First-principles data

Q: What does ωB97M-V/SMD//B3LYP-D4 give for Ta-O bond breaking by H2SO4(aq) in Ta2O5 modeled as a TaO(OH)2-OTaO(OH)2 cluster (3 additional explicit water molecules, 1 M preassociated etchant, incoming ligand binds to the metal first) (remark: this method missed its lab check; includes the metal's uptake of water; the metal may hold too few waters; forms with a further bridge, which can be much lower, were left out)?
A: The electronic energy of the third intermediate relative to the separated reactants (with the bond whole and a new group other than water on the metal) is -169.9 kJ/mol, the Eel(TS4, Ta–O cleavage) − Eel(separated reactants) is -153.8 kJ mol⁻¹ and the Eel(product complex) − Eel(separated reactants) is -157.2 kJ mol⁻¹.

Task: estimate the r²SCAN+SOC + Boltzmann transport result for Ni3Sn (Pmmn) (with the a axis shorter than b) (remark: the same calculation in r2SCAN missed its lab check).
Answer: electrical resistivity due to phonon scattering at 373 K, current along a 9.25 micro-ohm cm, phonon-limited electrical resistivity along b at 373 K 12.5 micro-ohm cm, ρph along the c axis at 373 K 9.96 micro-ohm cm and average electrical resistivity over crystal directions at 373 K, phonon scattering only 10.4 micro-ohm cm

Q: What does rev-vdW-DF2 give for the reaction C2H4* → 2 CH2* on Mo(110)?
A: The C–C distance at the transition state (breaking bond) is 2.14 Å, the modulus of the imaginary harmonic frequency of the transition structure on a rigid slab is 451 1/cm, the net atomic Bader charges summed over the adsorbate in the transition state is -1.09 e and the ΔZPE‡ (forward) is -0.10 eV.

Task: estimate the r²SCAN+rVV10//rev-vdW-DF2 result for the SiHN(C(CH3)(NCH3))(CH3) adsorbate on Co–Si-terminated CoSi(100) (remark: the same calculation in rev-vdW-DF2 missed its lab check; the slab's lower magnetic state isn't used).
Answer: formation energy with CH4(g), NH3(g), SiH4(g) and H2(g) as reference species 2.48 eV

Task: estimate the PBE0-D3(BJ)//ωB97X-D3(BJ) result for the reactant-complex minimum on the gas-phase potential energy surface for HfCl4 + cyclo[OSiH2OSiH2OSiH2OSiH2] → Hf(OSiH2OSiH2OSiH2OSiH2Cl)Cl3 (singlet; second reactant: a molecular model of a siloxane ring of four Si; surface modeled: silica) (remark: not checked against measurements).
Answer: H_rel (298 K, separated reactants as zero) -46.2 kJ mol⁻¹

Q: What does r²SCAN + harmonic transition-state theory give for one hydrogen atom introduced into the amorphous Pd80Si20 structure (averaged over cells, tunneling neglected) (remark: this method missed its lab check on diffusion barriers; for H in metallic glasses such barriers are mostly above the measured ones; a learned potential made the glass; may be off by several orders of magnitude)?
A: The common logarithm of the diffusion coefficient D (m² s⁻¹) at 25 °C is -13.3, the common logarithm of the diffusion coefficient D (m² s⁻¹) at 100 °C is -12.0 and the common logarithm of the diffusion coefficient D (m² s⁻¹) at 400 °C is -9.7.

Q: What does DFT-PBEsol give for the band of the scissor of SiH2 bonded to C and Ge (one mode per cell) at the reacting site after the step SiH3CH3(g) → SiH2CH3* + H* (at neighbouring atoms of two dimers in one row (bare Si and bare Ge)) on bare Si(001)-2×1 (lateral cell size 2.4 nm²) (remark: not checked against measurements; the product may have lower forms)?
A: The IR band intensity per simulation cell (electric field along the surface normal) is 12 km/mol.

Q: What does LAK on r²SCAN geometries give for a Ga atom (neighbours O at 1.83, 1.85 and 1.88 Å; H at 1.60 Å; nearest metal Ga at 3.10 Å; 1.6 Å from the defect) at an O vacancy holding one H (charge 0; as H on metal; the missing O was bonded to 2 In and 2 Ga; nearest metals Ga at 1.9 Å, Ga at 2.1 Å, In at 2.2 Å, In at 2.6 Å and Ga at 3.4 Å) in amorphous oxide of In and Ga in the atomic ratio 2:1 (remark: not checked against measurements; a learned potential made the glass; it may ionize in a larger cell; the isotropic part lacks core polarization; this form is never the stable one in HSE06)?
A: The Fermi contact term of the ⁶⁹Ga nucleus is 368 MHz, the ⁶⁹Ga principal HFCC (smallest in magnitude) is 352 MHz, the principal value of A(⁶⁹Ga) with the second-largest magnitude is 352 MHz and the largest-magnitude ⁶⁹Ga A-tensor principal component is 400 MHz.

Q: What does unimolecular rate theory on ωB97M-V//PBE0-D3(BJ) give for gaseous BH3 (10 Pa in 100 Pa N2) (remark: this method missed its lab check on main-group rates; the vapour is mostly oligomers, which may decompose faster; faster routes may be missing)?
A: The log10 of the total one-step unimolecular decomposition rate by way of monomers in s⁻¹ (100 °C) is -44.9, the log10 of the total one-step unimolecular decomposition rate by way of monomers in s⁻¹ (200 °C) is -31.9, the log10 of the total one-step unimolecular decomposition rate by way of monomers in s⁻¹ (300 °C) is -23.5 and the log10 of the total one-step unimolecular decomposition rate by way of monomers in s⁻¹ (400 °C) is -17.6.

Q: What does DFT (r2SCAN) give for a Si dangling bond (backed by two Ge and one O) near the interface of HfO2/SiO2 on Si0.75Ge0.25(001) strained to Si (0.4 Å into the Si0.75Ge0.25 from interface 4, the lower (001) face of Si0.75Ge0.25 against SiO2, total charge 0, reaction: Si-H → H in one of that atom's back bonds) (remark: one path at one site in one model; the same calculation in HSE06 missed its lab check)?
A: The forward energy barrier is 1.89 eV, the reverse reaction barrier is 0.12 eV and the ΔE = E_final − E_initial is 1.77 eV.

Q: What does PBE0-D3(BJ)//ωB97X-D3(BJ) give for the electron-attachment-induced fragmentation of vapor-phase ZrCl3I into ZrCl3⁻ and neutral I (remark: not checked against measurements; a ground state's spin is unsure)?
A: The minimum energy thermochemically required for the reaction at 0 K is 2.12 eV.

Task: estimate the B2GP-PLYP-D3(BJ)//ωB97X-D3(BJ) result for ion-pair production in the gas phase (e + C2H3F → C2H3⁺ + F⁻ + e) (parent molecule: fluoroethylene) (remark: not checked against measurements).
Answer: minimum energy thermochemically required for the reaction at 0 K 10.47 eV

Task: estimate the transition-state theory on r²SCAN+rVV10 result for the reaction Ru(tmm)(CO)3 → C7H5O3Ru* + H* (by C-H scission; Ru(tmm)(CO)3 = tricarbonyl(trimethylenemethane)ruthenium) at a full inhibitor layer of (dimethylamino)trimethylsilane (bound by SiMe3(NMe2) → SiC5H14N* + ½ H2; 2.0 per nm²), less one molecule per cell, on clean cobalt (0001) surface (surface cell area 1.47 nm², p = 10 Pa) (remark: not checked against measurements; an unconfirmed saddle; with estimated vibrations).
Answer: Ea(from adsorbed state, 250 °C) in the Arrhenius rate law 0.70 eV, log10 A (s⁻¹), reaction from the adsorbed state, 250 °C 12.8, log10 of the first-order rate constant for reaction of the adsorbed species, in s⁻¹, at 250 °C 6.1 and log10 of the probability of reaction per gas-surface collision at 250 °C 0.0

Q: What does r²SCAN+rVV10 give for a 2-atom Ir cluster on Ir(111) (lowest heaped or upright form)?
A: The minimum Ir-Ir interatomic distance in the cluster is 2.25 Å, the d_min to surface Ir is 2.45 Å, the cluster net charge from Bader analysis is -0.02 e, the μ_spin(cluster), Hirshfeld is 1.7 μ_B and the metal–support adhesion energy of the whole cluster, with the free cluster held in its adsorbed shape (positive if bound) is 5.27 eV.

Q: What does RPBE on r²SCAN geometries give for the recoil ejection of Cu from the surface of surface obtained by adding 13.7 H atoms per nm² to bare Cu(111) (kick along the outward normal to the Cu atom, which has 9 Cu-Cu and 3 Cu-H bonds to the surface and lies 0.79 Å below the highest atom, 0.66 nm² cell at 0 K) (remark: the same calculation in r2SCAN missed its lab check on differences between elements' cohesive energies)?
A: The unrelaxed removal energy of neutral Cu (all atoms fixed) is 4.03 eV.

Task: estimate the ωB97X-D3(BJ) result for the transition state of the gas-phase ligand exchange Ir(acac)(CO)2 + AlH3 → IrH(CO)2 + AlH2(acac) (singlet path, step 2 of 2; acac: acetylacetonate).
Answer: Ir–O distance (bond broken in the reaction) 2.07 Å, MBO of the Ir–O bond that breaks in the reaction 0.34, Al–H distance (bond broken in the reaction) 2.05 Å, MBO of the Al–H bond that breaks in the reaction 0.22, iridium–hydrogen distance for the bond that the reaction forms 1.66 Å and Mayer bond index of the Ir-H bond that the reaction creates 0.65

Task: estimate the hybrid DFT (HSE06) result for orthorhombic NaSi6 (Cmcm) (r2SCAN-optimized geometry with lattice parameters a < b < c).
Answer: product of bulk resistivity and electron mean free path for current along a, with constant mean free path 13.3 ×10⁻¹⁶ Ω m², ρλ along the b axis at constant λ 61.3 ×10⁻¹⁶ Ω m², resistivity–mean free path product for transport along c, constant-λ approximation 28.0 ×10⁻¹⁶ Ω m² and ratio λ/⟨σ⟩ of mean free path to direction-averaged conductivity (constant λ) 23.6 ×10⁻¹⁶ Ω m²

Task: estimate the DFT (r2SCAN) result for iron substituting for hafnium (FeHf) in baddeleyite-type hafnium oxide (μ_tot(q = 0) = 4 μB, μ_tot(q = -1) = 5 μB) (remark: the spin is unsure; the host also self-traps holes; such energies were too low in their lab check).
Answer: E_abs for hole photoemission to the valence band from q = 0 (vertical) 1.72 eV

Q: What does r²SCAN+rVV10 give for the reaction Si-O + HCl → Si-Cl + H-O of one molecule with one Si-O bond in a-Si2N2O (reactant complex, for one Si–O bond (1.63 Å, Si–O–Si angle 122°) chosen for a low-lying TS, with 3 O and 1 N around the attacked Si and 2 Si around the leaving O) (remark: a learned potential made the glass)?
A: The atoms-in-molecules (AIM) charge on the Si undergoing attack is 3.19 e, the Bader effective charge of the departing O atom is -1.63 e, the Bader charge q of the Cl from the incoming molecule is -0.43 e and the QTAIM charge of the transferred H atom is 0.41 e.

Q: What does hybrid DFT (HSE06) give for H-decorated O vacancy near the interface of amorphous Al2O3 on amorphous InGa3Zn2O8 (2.0 Å deep in a-Al2O3, measured from interface 1) (remark: one site in one model; includes a wider rearrangement of the stack; an unsure charge correction; a lower structure may be missing; the passivant doesn't stay bonded at the defect; not checked against measurements)?
A: The binding energy of H relative to a free H atom (positive if bound), Fermi level at the VBM of amorphous InGa3Zn2O8 is 6.40 eV, the Eb(H) at EF = midgap of a-InGa3Zn2O8 (vs. free H atom, Eb > 0 means bound) is 4.96 eV and the binding energy Eb referenced to an isolated H atom, positive for a bound state, for the Fermi level at the conduction band minimum of amorphous InGa3Zn2O8 is 3.53 eV.

Task: estimate the binary-encounter-Bethe (BEB) theory on Hartree-Fock orbitals with an ωB97M-V threshold result for gaseous IrMe2 (name: dimethyliridium) (remark: not checked against measurements; Hartree-Fock's electronic state may differ from DFT's).
Answer: maximum total electron ionization cross section σ_max 12.8 Å² and electron energy at the peak of the ionisation cross section 72 eV

Q: What does r²SCAN-D4//PBE0-D3(BJ) give for the gas-phase reaction Ge(OiPr)4 → GeH(OiPr)3 + Me2CO (remark: not checked against measurements)?
A: The reaction enthalpy ΔHr at T = 298 K is 99.2 kJ mol⁻¹.

Q: What does r²SCAN+SOC give for hexagonal Sn3Zr5Si (P63/mcm) (r2SCAN-relaxed structure)?
A: The product of bulk resistivity and electron mean free path for current along a, with constant mean free path is 34.5 ×10⁻¹⁶ Ω m², the resistivity–mean free path product for transport along c, constant-λ approximation is 14.6 ×10⁻¹⁶ Ω m² and the ratio λ/⟨σ⟩ of mean free path to direction-averaged conductivity (constant λ) is 23.7 ×10⁻¹⁶ Ω m².

Task: estimate the LAK + defect scattering theory result for a substitutional silver atom (AgAu) in cubic Au (gold) (Fm-3m) (remark: spin-orbit coupling would change it).
Answer: residual resistivity per atomic percent in the dilute limit 0.347 μΩ cm per at.%